Simulation summary

| compound | space group | system | theory | remark | result |
|---|---|---|---|---|---|
| cubic Ir1 Pd1 Ti6 | Pm-3 | point defect Co<sub>Ir</sub>, substitution level 1/4 | HSE06 | - | mean density of states in a window of roughly ±0.4 eV centred on E<sub>F</sub> 0.966 states/eV per atom |
| trigonal Ge1 Ni3 Pd3 Si2 | P31m | point defect Ga<sub>Si</sub>, substitution level 1/6 | MGGAC | - | mean density of states in a window of roughly ±0.4 eV centred on E<sub>F</sub> 0.299 states/eV per atom |
| Zr2TaS6 | - | neutral Ta-on-Zr antisite in a sheet, 27-atom cell, from the pure elements | r2SCAN+SOC | doubtful: it includes the strain energy of another functional's geometry | formation energy 2.00 eV |
| HgPH3 | P21/m | sheet, 1 layer | HSE06 | - | computed E<sub>gap</sub> 3.19 eV |
| monoclinic Mg1 Te4 Y2(0 1 0) | C2/m | 10.6 Å slab | SCAN+rVV10 | - | computed smallest direct gap 1.689 eV |
| orthorhombic Al2 Ni1 Ti1(0 0 1) | Cmcm | 9.4 Å slab | PBEsol | - | computed E<sub>gap</sub> 0.00 eV |
| orthorhombic Fe2 In3 Sr1 | Cmcm | point defect Cu<sub>Fe</sub>, substitution level 1/8 | WC | not the ground state; doubtful: it includes the strain energy of another functional's geometry | substitutional energy -0.60 eV |
| rhombohedral C3 Hf4(11-20) | R-3m | 6.5 Å slab | LDA | - | work function φ 3.03 eV |